Simulation summary

## Bi2Ba2S5(100) surface [C2/m], t_film = 11.8 Å
GGA-PBEsol results
IP: 3.9 eV

## MgCuP [F-43m], (110) surface, 8.2 Å film
HSE results
IP: 4.0 eV